Computed values

| Crystal | System | Functional | Remark | Result |
|---|---|---|---|---|
| the product complex of the gas-phase oxygen transfer Ir(CH2CHCH2)(CO)2 + N2O → IrO(CH2CHCH2)(CO)2 + N2 | singlet | ωB97X-D3(BJ) | spin-contaminated | ΔS with respect to the free reactants at 298 K and 1 bar -108.6 J/(mol K); net charge of the first reactant fragment from Hirshfeld population analysis 0.30 e; absolute net spin population of the first-reactant fragment 0.71 |
| Ti(OH)₂F-OTi(OH)₃ (TiO₂ cluster model) + HF + H₃O⁺ at TS1 of aqueous Ti-O bond cleavage | 3 further explicit waters, etchant at 1 mol/L, its parts already together, a path on which the metal first binds the new group; at this point: Ti-F forms and H transfer | ωB97M-V/SMD//B3LYP-D4 | - | Ti(central)–O(leaving) Wiberg index 0.89; partial charge on the central Ti from IAO population analysis 1.53 e; IAO partial charge of the leaving oxygen atom -0.73 e; forming-bond Ti–F Wiberg index 0.15 |